We ran LAK on r²SCAN geometries on an O atom (bonded to 2 Ga and 1 Zn; 3.42 Å from the defect) at interstitial H (charge +1; as a hydroxyl; nearest metals Ga at 2.3 Å, Zn at 2.6 Å, Zn at 2.6 Å, Ga at 3.0 Å and Zn at 3.3 Å) in amorphous gallium zinc oxide with an atomic Ga:Zn ratio of 2:1 (remark: such values missed their lab check; a learned potential made the glass) and found that its electric quadrupole coupling constant C_Q of the O-17 nucleus is 5.36 MHz.
We ran r²SCAN with semicore states on an O atom (bonded to 2 Ga and 1 Zn at 1.84 to 1.95 Å) in amorphous gallium zinc oxide with an atomic Ga:Zn ratio of 1:1 (quenched sample no. 6, free of defects) (remark: such values missed their lab check; a learned potential made the glass) and found that its electric quadrupole coupling constant C_Q of the O-17 nucleus is 4.45 MHz.
We ran HSE06 on r²SCAN geometries on an O atom (bonded to 3 In and 1 Zn; 2.83 Å from the defect) at an O vacancy holding one H (charge +1; as H on metal; the missing O was bonded to 3 In; nearest metals In at 1.9 Å, In at 2.0 Å, In at 2.1 Å, Zn at 3.5 Å and In at 3.5 Å) in amorphous In-Zn oxide (In:Zn = 5:1) (remark: such values missed their lab check; a learned potential made the glass) and found that its electric quadrupole coupling constant C_Q of the O-17 nucleus is 2.79 MHz.
When an O atom (bonded to 3 Ga; 3.75 Å from the defect) at an O vacancy (charge 0; the missing O was bonded to 2 Ga and 1 Zn; nearest metals Ga at 1.6 Å, Ga at 1.7 Å, Zn at 2.6 Å, Ga at 3.0 Å and Ga at 3.3 Å) in amorphous gallium zinc oxide with an atomic Ga:Zn ratio of 5:1 is calculated with HSE06 on r²SCAN geometries (remark: such values missed their lab check; a learned potential made the glass), the electric quadrupole coupling constant C_Q of the O-17 nucleus is 5.75 MHz.
When an O atom (bonded to 1 In and 2 Ga; 2.18 Å from the defect) at an O vacancy holding one H (charge +1; as H on metal; the missing O was bonded to 1 In, 1 Ga and 2 Zn; nearest metals Ga at 1.9 Å, Zn at 2.3 Å, In at 2.5 Å, Zn at 2.6 Å and Ga at 3.2 Å) in amorphous mixed oxide of indium, gallium and zinc in the atomic proportions 3:2:1 is calculated with LAK on r²SCAN geometries (remark: such values missed their lab check; a learned potential made the glass; includes a lasting rearrangement of the glass), the electric quadrupole coupling constant C_Q of the O-17 nucleus is -5.49 MHz.
When an O atom (bonded to 1 Ga and 2 Zn; 3.26 Å from the defect) at an O vacancy holding two H (charge 0; as two H on metals; the missing O was bonded to 4 Zn; nearest metals Zn at 1.8 Å, Zn at 2.1 Å, Zn at 2.4 Å, Zn at 2.8 Å and Ga at 3.4 Å) in amorphous mixed oxide of indium, gallium and zinc in the atomic proportions 1:3:6 is calculated with HSE06 on r²SCAN geometries (remark: such values missed their lab check; a learned potential made the glass), the electric quadrupole coupling constant C_Q of the O-17 nucleus is 5.21 MHz.
We ran r2SCAN meta-GGA on an O atom (bonded to 1 In and 2 Ga; 3.81 Å from the defect) at interstitial H (charge -1; as H on metal; nearest metals Ga at 1.5 Å, Ga at 2.2 Å, Ga at 2.6 Å, Ga at 3.2 Å and Ga at 3.3 Å) in amorphous In-Ga oxide (In:Ga = 1:5) (remark: such values missed their lab check; a learned potential made the glass; usually not the lowest form at this charge) and found that its electric quadrupole coupling constant C_Q of the O-17 nucleus is 3.97 MHz and its asymmetry η_Q of the quadrupole coupling tensor is 0.64.
We ran LAK on r²SCAN geometries on an O atom (bonded to 1 In and 2 Ga; to 2 Ga without the defect; 2.45 Å from the defect) at interstitial H (charge -1; as H on metal; nearest metals Ga at 1.7 Å, In at 2.3 Å, Ga at 2.9 Å, Ga at 3.2 Å and In at 3.3 Å) in amorphous indium gallium oxide with an atomic In:Ga ratio of 3:1 (remark: such values missed their lab check; a learned potential made the glass; usually not the lowest form at this charge) and found that its electric quadrupole coupling constant C_Q of the O-17 nucleus is -3.14 MHz.
We ran HSE06 on r²SCAN geometries on an O atom (bonded to 1 In and 3 Zn; 3.45 Å from the defect) at interstitial H (charge +1; as a hydroxyl; nearest metals Ga at 2.4 Å, In at 2.5 Å, Zn at 2.6 Å, Zn at 2.7 Å and In at 3.2 Å) in amorphous mixed oxide of indium, gallium and zinc in the atomic proportions 2:1:3 (remark: such values missed their lab check; a learned potential made the glass; includes a lasting rearrangement of the glass) and found that its electric quadrupole coupling constant C_Q of the O-17 nucleus is 3.04 MHz.
When an O atom (bonded to 1 In and 3 Zn at 1.96 to 2.16 Å) in amorphous In-Zn oxide (In:Zn = 1:2) (defect-free, quenched sample 5) is calculated with r²SCAN with semicore states (remark: such values missed their lab check; a learned potential made the glass), the electric quadrupole coupling constant C_Q of the O-17 nucleus is 0.75 MHz.
When an O atom (bonded to 1 In and 2 Ga at 1.85 to 2.19 Å) in amorphous In-Ga-Zn oxide (In:Ga:Zn = 1:2:1) (defect-free, quenched sample 5) is calculated with LAK on r²SCAN geometries (remark: such values missed their lab check; a learned potential made the glass), the electric quadrupole coupling constant C_Q of the O-17 nucleus is -3.56 MHz.
When an O atom (bonded to 2 In and 2 Zn; 3.12 Å from the defect) at an O vacancy holding one H (charge -1; as H on metal; the missing O was bonded to 3 In; nearest metals In at 1.8 Å, In at 2.0 Å, In at 3.0 Å, In at 3.5 Å and Zn at 3.5 Å) in amorphous indium zinc oxide with an atomic In:Zn ratio of 2:1 is calculated with r2SCAN meta-GGA (remark: such values missed their lab check; a learned potential made the glass; it may ionize in a larger cell; metals trap two of the electrons, and in HSE06 such forms are almost never as stable as charge +1; includes a lasting rearrangement of the glass), the electric quadrupole coupling constant C_Q of the O-17 nucleus is 2.16 MHz and the asymmetry η_Q of the quadrupole coupling tensor is 0.51.
We ran LAK on r²SCAN geometries on an O atom (bonded to 1 In, 1 Ga and 2 Zn; 3.36 Å from the defect) at interstitial H (charge +1; as a hydroxyl; nearest metals In at 2.7 Å, Zn at 2.9 Å, In at 3.0 Å, Zn at 3.0 Å and In at 3.0 Å) in amorphous mixed oxide of indium, gallium and zinc in the atomic proportions 2:2:1 (remark: such values missed their lab check; a learned potential made the glass; includes a lasting rearrangement of the glass) and found that its electric quadrupole coupling constant C_Q of the O-17 nucleus is 3.09 MHz.
When an O atom (of a hydroxyl; neighbours Zn at 1.95 Å (which has 4 O), In at 2.26 Å (5 O), In at 2.47 Å (7 O); H at 0.972 Å; 0.97 Å from the defect) at interstitial H (charge -1; as a hydroxyl; nearest metals Zn at 2.6 Å, In at 2.8 Å, Ga at 2.8 Å, In at 2.8 Å and Zn at 2.9 Å) in amorphous mixed oxide of indium, gallium and zinc in the atomic proportions 3:1:2 is calculated with LAK on r²SCAN geometries (remark: such values missed their lab check; a learned potential made the glass; it may ionize in a larger cell; metals trap two of the electrons, and in HSE06 such forms are almost never as stable as charge +1), the electric quadrupole coupling constant C_Q of the O-17 nucleus is -7.12 MHz and the asymmetry η_Q of the quadrupole coupling tensor is 0.12.
We ran HSE06 on r²SCAN geometries on an O atom (bonded to 1 In, 1 Ga and 1 Zn; 3.99 Å from the defect) at an O vacancy with one H 2.1 Å away (charge -1; as H on metal; the missing O was bonded to 2 In, 1 Ga and 1 Zn; the metals nearest to the vacant site are In at 1.3 Å, In at 2.1 Å, Ga at 2.3 Å, Zn at 2.7 Å and Ga at 3.4 Å) in non-crystalline InGaZnO₄ formed by cooling at 3 kelvin per picosecond (remark: such values missed their lab check; a learned potential made the glass; metals trap two of the electrons, and in HSE06 such forms are almost never as stable as charge +1) and found that its electric quadrupole coupling constant C_Q of the O-17 nucleus is 3.76 MHz.
We ran LAK on r²SCAN geometries on an O atom (bonded to 1 Ga and 2 Zn; to 1 Ga and 3 Zn without the defect; 3.72 Å from the defect) at an O vacancy (charge 0; the missing O was bonded to 4 Zn; nearest metals Zn at 1.6 Å, Zn at 1.9 Å, Zn at 1.9 Å, Zn at 3.0 Å and In at 3.6 Å) in amorphous In-Ga-Zn oxide (In:Ga:Zn = 1:1:4) (remark: such values missed their lab check; a learned potential made the glass) and found that its electric quadrupole coupling constant C_Q of the O-17 nucleus is 3.42 MHz.
We ran r2SCAN meta-GGA on an O atom (bonded to 4 In; 3.86 Å from the defect) at an O vacancy holding one H (charge +1; as H on metal; the missing O was bonded to 1 In and 2 Ga; nearest metals Ga at 1.9 Å, Ga at 2.2 Å, In at 2.8 Å, In at 3.4 Å and In at 3.5 Å) in amorphous mixed oxide of indium, gallium and zinc in the atomic proportions 3:1:1 (remark: such values missed their lab check; a learned potential made the glass) and found that its electric quadrupole coupling constant C_Q of the O-17 nucleus is 2.03 MHz and its asymmetry η_Q of the quadrupole coupling tensor is 0.71.
We ran HSE06 on r²SCAN geometries on an O atom (bonded to 4 Zn; 1.88 Å from the defect) at an O vacancy (charge +2; the missing O was bonded to 4 Zn; nearest metals Zn at 1.6 Å, Zn at 1.9 Å, Zn at 2.2 Å, Zn at 2.5 Å and Zn at 3.1 Å) in amorphous gallium zinc oxide with an atomic Ga:Zn ratio of 1:5 (remark: such values missed their lab check; a learned potential made the glass; includes a lasting rearrangement of the glass) and found that its electric quadrupole coupling constant C_Q of the O-17 nucleus is 3.34 MHz.
We ran LAK on r²SCAN geometries on an O atom (bonded to 3 Ga; 3.67 Å from the defect) at an O vacancy holding one H (charge -1; as H on metal; the missing O was bonded to 3 Ga; nearest metals Ga at 1.5 Å, Ga at 1.8 Å, Ga at 2.2 Å, Ga at 3.3 Å and Ga at 3.4 Å) in amorphous Ga2O3 (remark: such values missed their lab check; a learned potential made the glass; metals trap two of the electrons) and found that its electric quadrupole coupling constant C_Q of the O-17 nucleus is -5.35 MHz.
When an O atom (bonded to 1 Ga and 3 Zn; 3.20 Å from the defect) at interstitial H (charge -1; as H on metal; nearest metals Zn at 1.6 Å, Zn at 1.7 Å, Ga at 2.7 Å, Zn at 3.0 Å and Ga at 3.5 Å) in amorphous gallium zinc oxide with an atomic Ga:Zn ratio of 1:2 is calculated with r2SCAN meta-GGA (remark: such values missed their lab check; a learned potential made the glass; usually not the lowest form at this charge; includes a lasting rearrangement of the glass), the electric quadrupole coupling constant C_Q of the O-17 nucleus is 2.68 MHz and the asymmetry η_Q of the quadrupole coupling tensor is 0.84.
When an O atom (bonded to 2 Ga and 1 Zn; 3.01 Å from the defect) at an O vacancy holding one H (charge +1; as H on metal; the missing O was bonded to 1 In and 2 Zn; nearest metals Zn at 1.9 Å, Zn at 1.9 Å, In at 2.8 Å, Ga at 3.2 Å and Ga at 3.4 Å) in amorphous mixed oxide of indium, gallium and zinc in the atomic proportions 1:1:2 is calculated with HSE06 on r²SCAN geometries (remark: such values missed their lab check; a learned potential made the glass), the electric quadrupole coupling constant C_Q of the O-17 nucleus is 5.66 MHz.
When an O atom (bonded to 3 In; 3.08 Å from the defect) at an O vacancy holding two H (charge 0; as two H on metals; the missing O was bonded to 2 In and 1 Ga; nearest metals Ga at 1.7 Å, In at 2.2 Å, In at 2.2 Å, In at 3.6 Å and Ga at 3.7 Å) in amorphous indium gallium oxide with an atomic In:Ga ratio of 1:1 is calculated with HSE06 on r²SCAN geometries (remark: such values missed their lab check; a learned potential made the glass), the electric quadrupole coupling constant C_Q of the O-17 nucleus is 6.13 MHz.
We ran HSE06 on r²SCAN geometries on an O atom (of a hydroxyl; neighbours Ga at 1.91 Å (which has 4 O), Ga at 1.98 Å (4 O); H at 0.988 Å; 0.99 Å from the defect) at interstitial H (charge -1; as a hydroxyl; nearest metals Ga at 2.5 Å, Ga at 2.5 Å, Ga at 2.7 Å, Ga at 2.9 Å and Zn at 2.9 Å) in amorphous mixed oxide of indium, gallium and zinc in the atomic proportions 1:4:1 (remark: such values missed their lab check; a learned potential made the glass; metals trap two of the electrons, and in HSE06 such forms are almost never as stable as charge +1; includes a lasting rearrangement of the glass) and found that its electric quadrupole coupling constant C_Q of the O-17 nucleus is 7.27 MHz and its asymmetry η_Q of the quadrupole coupling tensor is 0.52.
When an O atom (bonded to 3 Ga; 3.10 Å from the defect) at an O vacancy (charge +2; the missing O was bonded to 1 In and 2 Ga; nearest metals Ga at 2.1 Å, Ga at 2.4 Å, Ga at 2.8 Å, In at 3.2 Å and Ga at 3.4 Å) in amorphous indium gallium oxide with an atomic In:Ga ratio of 1:2 is calculated with HSE06 on r²SCAN geometries (remark: such values missed their lab check; a learned potential made the glass; includes a lasting rearrangement of the glass), the electric quadrupole coupling constant C_Q of the O-17 nucleus is 6.38 MHz.